First-principles data

r2SCAN + Kubo-Greenwood on PBEsol geometries predicts that Cu randomly substituted for Al in AlIr in Pm-3m (11.8 per 100 lattice sites, or 24% of the Al sites, atoms at rest, averaged over directions) (remark: not checked against measurements; spin-orbit coupling, which is left out, would probably raise it) has a ρ0 of 46.2 uOhm cm and a residual electrical resistivity normalized by defect concentration of 3.9 μΩ cm per % of sites. r2SCAN + Kubo-Greenwood on PBEsol geometries gives randomly placed interstitial N atoms in Al3Sc in Pm-3m (5.8 per 100 lattice sites, atoms at rest, averaged over directions) (remark: not checked against measurements) a ρ0 of 75.1 uOhm cm and a residual electrical resistivity normalized by defect concentration of 13 μΩ cm per % of sites. r2SCAN + Kubo-Greenwood on PBEsol geometries predicts that N atoms randomly occupying interstitial sites in ruthenium in P63/mmc (6.2 per 100 lattice sites, atoms at rest, averaged over directions) (remark: not checked against measurements) has a ρ0 of 32.3 uOhm cm and a residual electrical resistivity normalized by defect concentration of 5.2 μΩ cm per % of sites. PBEsol + Kubo-Greenwood gives randomly placed Al atoms on Cu sites in Cu in Fm-3m (5.8 per 100 lattice sites, atoms at rest, averaged over directions) (remark: not checked against measurements) a ρ0 of 4.8 uOhm cm and a residual electrical resistivity normalized by defect concentration of 0.83 μΩ cm per % of sites. r2SCAN + Kubo-Greenwood on PBEsol geometries predicts that Hf lattice sites left vacant at random in Al3Hf in I4/mmm (D022 structure, 6.2 per 100 lattice sites, or 25% of the Hf sites, atoms at rest, averaged over directions) (remark: not checked against measurements) has a ρ0 of 120 uOhm cm and a residual electrical resistivity normalized by defect concentration of 19 μΩ cm per % of sites. LDA + Kubo-Greenwood on PBEsol geometries gives C randomly substituted for N in zirconium nitride in Fm-3m (12.0 per 100 lattice sites, or 24% of the N sites, atoms at rest, averaged over directions) (remark: not checked against measurements) a ρ0 of 6.9 uOhm cm and a residual electrical resistivity normalized by defect concentration of 0.57 μΩ cm per % of sites. PBEsol + Kubo-Greenwood predicts that Si randomly substituted for V in vanadium disilicide in P6222 (12.2 per 100 lattice sites, or 37% of the V sites, atoms at rest, averaged over directions) (remark: not checked against measurements; the host has few or slow carriers, so it may be off severalfold; the lattice partly rebuilt itself on relaxing; not fully relaxed) has a ρ0 of 174 uOhm cm and a residual electrical resistivity normalized by defect concentration of 14 μΩ cm per % of sites. PBEsol + Kubo-Greenwood gives randomly placed C atoms on Si sites in NiSi in Pnma (12.0 per 100 lattice sites, or 24% of the Si sites, atoms at rest, averaged over directions) (remark: not checked against measurements; many defects may have changed form on relaxing; not fully relaxed) a ρ0 of 114 uOhm cm and a residual electrical resistivity normalized by defect concentration of 9.5 μΩ cm per % of sites. r2SCAN + Kubo-Greenwood on PBEsol geometries predicts that MoSi2 in the amorphous state (melt-quenched, atoms at rest) (remark: this method missed its lab check on glasses; the true value may be far higher, owing to localization; such Si-rich glasses come out far too low; a learned potential made the glass) has a ρ_res of 432 uOhm cm. LDA + Kubo-Greenwood on PBEsol geometries gives Ir35Al65 in the amorphous state (melt-quenched, atoms at rest) (remark: the same calculation in r2SCAN missed its lab check on glasses; a learned potential made the glass) a ρ_res of 223 uOhm cm. LDA + Kubo-Greenwood on PBEsol geometries predicts that randomly placed Cl atoms on C sites in TiC in Fm-3m (12.0 per 100 lattice sites, or 24% of the C sites, atoms at rest, averaged over directions) (remark: not checked against measurements) has a ρ0 of 132 uOhm cm and a residual electrical resistivity normalized by defect concentration of 11 μΩ cm per % of sites. PBEsol + Kubo-Greenwood predicts that Mo randomly substituted for Al in ruthenium aluminide in Pm-3m (11.8 per 100 lattice sites, or 24% of the Al sites, atoms at rest, averaged over directions) (remark: not checked against measurements) has a ρ0 of 135 uOhm cm and a residual electrical resistivity normalized by defect concentration of 11 μΩ cm per % of sites. LDA + Kubo-Greenwood on PBEsol geometries predicts that anti-site disordering in Al5W in P6322 (long-range order parameter -0.01, where 1 is ordered and 0 random, atoms at rest, averaged over directions) (remark: not checked against measurements; a cell changed shape, which a film might not allow) has a ρ0 of 107 uOhm cm. PBEsol + Kubo-Greenwood predicts that N atoms randomly occupying interstitial sites in cobalt in P63/mmc (3.1 per 100 lattice sites, begun with parallel moments, atoms at rest, averaged over directions, two spin channels in parallel) (remark: not checked against measurements; spin mixing could raise it) has a ρ0 of 26.3 uOhm cm and a residual electrical resistivity normalized by defect concentration of 8.4 μΩ cm per % of sites. r2SCAN + Kubo-Greenwood on PBEsol geometries gives Ru lattice sites left vacant at random in ruthenium monosilicide in Pm-3m (2.8 per 100 lattice sites, or 6% of the Ru sites, atoms at rest, averaged over directions) (remark: not checked against measurements; over 15% unsure, as the sampled cells differ; the extrapolation to zero broadening is over 20% unsure) a ρ0 of 16.0 uOhm cm and a residual electrical resistivity normalized by defect concentration of 5.7 μΩ cm per % of sites. r2SCAN + Kubo-Greenwood on PBEsol geometries predicts that amorphous Rh35Al65 (melt-quenched, atoms at rest) (remark: this method missed its lab check on glasses; a learned potential made the glass) has a ρ_res of 215 uOhm cm.